At the PBEsol level, a (110)-oriented chalcopyrite-type ZnSnSb2 surface (film 8.9 angstroms in thickness) shows a mean nearest-neighbour (NN) spacing of 2.669 Å, an extent of the slab's atomic coordinates along the surface normal of 7.278 Å and a shortest interatomic contact of 2.600 Å.
At the PBEsol level, a (010)-oriented orthorhombic PtNiGe2 surface [Pmc21] (film 6.0 angstroms in thickness) shows a mean nearest-neighbour (NN) spacing of 2.393 Å, an extent of the slab's atomic coordinates along the surface normal of 4.507 Å and a shortest interatomic contact of 2.378 Å.
According to PBEsol, a (010)-oriented orthorhombic RuGeO4 surface [Cmmm] (film 9.5 angstroms in thickness) has a mean nearest-neighbour (NN) spacing of 1.892 Å, an extent of the slab's atomic coordinates along the surface normal of 8.759 Å and a shortest interatomic contact of 1.833 Å.
According to PBEsol, a (010)-oriented monoclinic Al2B3P5 surface [Cm] (film 6.8 angstroms in thickness) has a mean nearest-neighbour (NN) spacing of 2.019 Å, an extent of the slab's atomic coordinates along the surface normal of 6.161 Å and a shortest interatomic contact of 1.906 Å.
At the PBEsol level, a (110)-oriented TiN surface (film 7.4 angstroms in thickness) shows a mean nearest-neighbour (NN) spacing of 2.011 Å, an extent of the slab's atomic coordinates along the surface normal of 5.878 Å and a shortest interatomic contact of 1.966 Å.
At the r2SCAN+D3(BJ) level, a sheet of rhombohedral Sb2Te3 [R-3m] (2 layers) shows a mean nearest-neighbour (NN) spacing of 3.027 Å, a thickness t measured between outermost atomic centres of 17.71 Å and a mean layer spacing of 10.36 Å.
At the rev-vdW-DF2 level, a two-dimensional crystal of monoclinic MnSSe [P2/m] (1L) shows a mean nearest-neighbour (NN) spacing of 2.360 Å, a thickness t measured between outermost atomic centres of 3.052 Å, a lattice constant a of 3.302 Å and a unit-cell edge length b of 5.791 Å.
At the PBE level, a (100)-oriented monoclinic W2MoSi6 surface [C2/m] (film 11.8 angstroms in thickness) shows a mean nearest-neighbour (NN) spacing of 2.573 Å, an extent of the slab's atomic coordinates along the surface normal of 10.35 Å and a shortest interatomic contact of 2.533 Å.